{"compound": "tetragonal CaZn₂Al₂", "space_group": "I4/mmm", "method": "r²SCAN + Boltzmann transport", "remark": "this method missed its lab check", "ρ_a(673 K), phonon-limited [uOhm cm]": 18.8, "c-axis phonon-limited resistivity at 673 K [uOhm cm]": 25.7, "ρ_ph,avg at 673 K (average over directions) [uOhm cm]": 20.7}
{"compound": "SiMe3(NEt2) adsorbed on bare Co(0001)", "system": "coverage 0.68 per nm², intact", "method": "r²SCAN+rVV10", "remark": "at best metastable, as a reacted form is lower in r2SCAN+rVV10", "Bader net charge on the adsorbed molecule or its fragments [e]": -0.01, "adsorption-induced work function change [eV]": -1.10, "magnitude of the net Hirshfeld spin moment on the adsorbate [μ_B]": 0.04}
{"compound": "t-HfO₂:Pb (P42/nmc) with 9.38% Pb on the cation sublattice and 4.69% charge-compensating V_O on the O sublattice", "system": "stress-free, Hf₂₉Pb₃O₆₁ SQS supercell, one configuration", "method": "PBEsol", "remark": "not checked against measurements; the tetragonal cell is distorted, and is tetragonal only on average", "shortest pseudocubic lattice parameter [Å]": 5.097, "intermediate pseudocubic lattice parameter [Å]": 5.104, "longest edge of the pseudocubic cell [Å]": 5.160}
{"compound": "Cu substituting for one Al atom at a depth of 2.2 Å in Al/Rh-terminated RhAl(110)", "method": "BEEF-vdW on rescaled rev-vdW-DF2 geometries", "remark": "the same calculation in rev-vdW-DF2 missed its lab check on pure metals; run without spin, though it may be magnetic", "E_sub (Cu replacing Al, solid Cu and Al as references) [eV]": 1.94, "seg. energy (ref. like site at depth 4.3 Å, negative favors this site) [eV]": 0.20}
{"compound": "zinc-blende GeSi", "system": "substitutional aluminum on the germanium site, ordered approximant, net defect charge -1 e, 1×10²⁶ defects/m³, e-ph scattering omitted", "method": "HSE06 (partly with r²SCAN force constants) + T-matrix and Boltzmann transport", "remark": "the same calculation in r2SCAN missed its lab check on dopants that give free carriers; the real, disordered material conducts heat much less well", "avg. phonon-defect relaxation rate 1/τ_def (f = 0.5 THz) [ns⁻¹]": 0.0064, "avg. phonon-defect relaxation rate 1/τ_def (f = 1 THz) [ns⁻¹]": 0.10, "avg. phonon-defect relaxation rate 1/τ_def (f = 1.5 THz) [ns⁻¹]": 0.51, "avg. phonon-defect relaxation rate 1/τ_def (f = 2 THz) [ns⁻¹]": 1.9, "avg. phonon-defect relaxation rate 1/τ_def (f = 3 THz) [ns⁻¹]": 19, "avg. phonon-defect relaxation rate 1/τ_def (f = 4 THz) [ns⁻¹]": 30}
{"compound": "amorphous InGaZnO₄ with 6.9 OH groups/nm²", "system": "N atom (in C6H17N2OZr; bonded to 2 C and Zr) of the adsorbed product of the step O-Zr(NEtMe)3* + H2O → O-Zr(NEtMe)2(OH)* + HNEtMe (earlier: Zr(NEtMe)4 binds at O-H and loses NEtMe as HNEtMe), adsorbate coverage of 0.86 per nm²", "method": "r²SCAN on r²SCAN+rVV10 geometries", "remark": "one small patch, and a learned potential made the glass; the surface is metastable, as it has a lower form; the product may have lower forms", "net Bader charge of the nitrogen atom in the ground state [e]": -1.29, "atoms-in-molecules (AIM) charge on N with the core vacancy present and its charge counted [e]": -1.22, "extra electrons in the adsorbate's Bader volumes with the core hole relative to the ground state (overestimate of charge transfer)": 0.23}
{"compound": "Mn_Ni at the NiAl(110)/α-quartz SiO₂(0001) coincidence interface with O-terminated SiO₂", "system": "solute coverage 1 atom per 1.74 nm², 15:8 coincidence cell, 30° rotation, SiO₂ strained 2.9% and 0.8%", "method": "PBEsol", "remark": "the same calculation in r2SCAN missed its lab check; an idealized interface, with no sites tried inside the SiO2; the partner has distorted; the conductor would break within itself first; the fracture surfaces are metastable; the bare oxygen-rich face may have a lower form", "Rice-Wang embrittlement energy per solute atom, signed negative for embrittlers and positive for cohesion enhancers, solute ending up on the NiAl fracture surface [eV]": -0.43}
{"compound": "O vacancy in a stack of amorphous Al₂O₃ sandwiched between W(110) electrodes, with an excess of 6.2 O per nm²", "system": "in the a-Al₂O₃ dielectric, 7.5 Å from the terminating plane of the electrode at interface 1, first shell of 3 Al, density per area 8.8×10¹³ cm⁻²", "method": "LAK", "remark": "one site in one model", "defect charge state with E_F aligned to the electrode Fermi level [e]": 2}